formula & space group & functional & lattice constant a [Å] & lattice constant c [Å] & experiment \\
\hline
Bi2Pb2Te5 & P-3m1 & r²SCAN+rVV10 & 4.455 & 18.43 & a = 4.46, c = 17.5 Å (hexagonal) \\